First-principles data

crystal  symmetry  case  theory  remark  surface energy [J/m2]
(100) TaWN surface  P4/nmm  7.7 Å film  HSE06  doubtful: it includes the strain energy of another functional's geometry  3.79